Calculated properties

compound  case  functional  remark  dissociation energy to interstitial H 4.9 Å inside the GaN, Fermi level at the middle of the GaN band gap [eV]
a Ga dangling bond (backed by three N) with added H near the interface of Si3N4 on the polar faces of GaN  0.6 Å into the GaN from interface 1, the Ga face, (0001), of GaN against Si3N4  DFT-r2SCAN  one site in one model; a lower structure may be missing; not checked against measurements  0.80